DFT results

DFT-r2SCAN run on ScNb3O6 (0001) [P6_322, #182] (remark: may be polar) finished: surface energy = 2.2 J/m2
DFT-r2SCAN run on ZnMoN2 (20-21) [P6_3mc, #186] (remark: may be polar) finished: surface energy = 2.1 J/m2
DFT-r2SCAN run on MgGa2SnN4 (112) [I-42m, #121] (remark: may be polar) finished: surface energy = 2.0 J/m2
r2SCAN+rVV10 run on alpha-mercuric iodide (114) [P4_2/nmc, #137] finished: surface energy = 0.2 J/m2
r2SCAN+rVV10 run on In3AsTe3 (10-1) [Cm, #8] (remark: perhaps lowered by a distortion) finished: surface energy = 0.5 J/m2
r2SCAN+rVV10 run on CuHg2CdGaTe5 (010) [C222_1, #20] finished: surface energy = 0.3 J/m2
r2SCAN+rVV10 run on Ge7P16Se7 (001) [Pm, #6] finished: surface energy = 0.2 J/m2
DFT-r2SCAN run on NaCd2InS4 (101) [I-42m, #121] (remark: perhaps lowered by a distortion) finished: surface energy = 0.5 J/m2